Task: estimate the GGA-PBEsol result for orthorhombic Mg2SbAsO6 (space group Cmcm).
Answer: average electron effective mass 0.80 m₀

Q: What does HISS give for SrAl2S4 (space group I422)?
A: The average electron effective mass is 0.53 m₀.

Q: What does GGA-PBEsol give for trigonal Ba3S2Se (space group P-3m1)?
A: The average electron effective mass is 0.41 m₀.

Task: estimate the GGA-PBEsol result for tetragonal PbCs2Br2ClI (space group I4mm).
Answer: average electron effective mass 0.26 m₀

Q: What does GGA-PBEsol give for rhombohedral InScK2Cl6 (space group R-3) (remark: doubtful)?
A: The average electron effective mass is 1.29 m₀.

Task: estimate the OFR2 result for trigonal ScKS2 (space group P-3m1).
Answer: average electron effective mass 0.83 m₀

Q: What does r²SCAN+D3(BJ) give for Bi2Se2IBr (space group Pm)?
A: The average electron effective mass is 0.27 m₀.

Task: estimate the mTASK result for monoclinic ZnGePAs (space group Cc).
Answer: average electron effective mass 0.23 m₀

Q: What does HSE give for tetragonal GaBP2 (space group P-4m2)?
A: The average electron effective mass is 0.25 m₀.

Q: What does r²SCAN give for monoclinic CdBe3Te4 (space group Cm)?
A: The average electron effective mass is 0.45 m₀.

Q: What does r²SCAN+rVV10 give for monoclinic PbAtI (space group Cm)?
A: The average electron effective mass is 0.28 m₀.

Task: estimate the MS-PBEl result for trigonal ZnHg2BeS4 (space group P3m1).
Answer: average electron effective mass 0.13 m₀

Task: estimate the r²SCAN+D3(BJ) result for tetragonal CuH4WNS4 (space group I-4).
Answer: average electron effective mass 2.38 m₀

Q: What does r²SCAN give for trigonal HfAgKF6 (space group P312)?
A: The average electron effective mass is 0.70 m₀.

Q: What does GGA-PBEsol give for tetragonal ordered Mg0.25Zn0.25Hg0.5S (space group I-42m)?
A: The average electron effective mass is 0.11 m₀.

Q: What does GGA-PBEsol give for Ca3NSb (space group P63/mmc)?
A: The average electron effective mass is 0.43 m₀.